First-principles data

TaW$_{2}$Si$_{6}$ (space group C222) by r²SCAN => density 9.683 g/cm³, mean distance to the nearest neighbour 2.545 Å, lattice constant a 4.676 Å, lattice constant b 8.043 Å, lattice constant c 6.539 Å, mean distance from the W site to its 10 nearest neighbours 2.641 Å